r2SCAN+rVV10 gives a Cl atom (in C3H9ClSbSiTe; bonded to Sb) of the adsorbed product of the step O-SbCl2* + Te(SiMe3)2 → O-SbCl(Te(SiMe3))* + SiMe3Cl (earlier: SbCl3 binds at O-H and loses Cl as HCl) on α-cristobalite SiO2(101) surface with 4.9 single silanol groups per nm² (θ = 0.61 nm⁻²) (remark: the product may have lower forms) a Cl-Sb bond distance of 2.39 Å and a vertical distance above the highest heavy atom of the adsorbate-free surface of 2.3 Å.